compound & symmetry & method & mean atomic volume [Å³/atom] \\
\hline
LuPt2 & Imma & r²SCAN & 19.2 \\
Li$_8$Ba & P-3m1 & r²SCAN & 27.3 \\
PdTeBr & P4$_2$/mmc & r2SCAN+rVV10 & 26.6 \\
Lu$_2$BiSbO$_6$ & R3 & r2SCAN+D4 & 16.1 \\
Na$_2$H(OH) & Cm & GGA-PBEsol & 12.0 \\
CsSnSe$_3$ & P-1 & r2SCAN+rVV10 & 33.8 \\
Bi$_8$GaB$_{23}$S$_{48}$ & P1 & r2SCAN+rVV10 & 21.9 \\
Zn(HSO$_4$)$_2$ & P2$_1$/c & r²SCAN & 11.2 \\
Co$_2$NiBeB$_2$ & Cmcm & r²SCAN & 7.9 \\
Pb(HCO2)2 & Imm2 & r²SCAN & 12.2 \\
WMo$_2$Se$_4$S$_2$ & Amm2 & r²SCAN & 23.2 \\
LiLaAg$_2$P$_2$ & P-3m1 & r²SCAN & 18.9 \\